DFT results

formula	functional	remark	hole barrier from the lower sheet into the upper [eV]
WSi2N4 on ZrSe3	r2SCAN+rVV10 with HSE06 band edges	this method failed a lab check: barrier for holes	-0.0964